crystal  space group  case  theory  remark  result
hexagonal Zr5BSn3  P63/mcm, No. 193  -  OFR2  -  N(E) within ~0.4 eV of EF 0.610 states/eV per atom
monoclinic Mg3Cd4S6Se  Cm, No. 8  point defect In_{Cd} (site 1 of 4), 1 in 8  LDA  doubtful: it includes the strain energy of another functional's geometry  substitutional energy 0.92 eV